With Boltzmann equation in PBEsol, we obtain for α-ThSiO4 a PBEsol mean lattice thermal conductivity κ_L at 600 K of 7.13 W/m-K.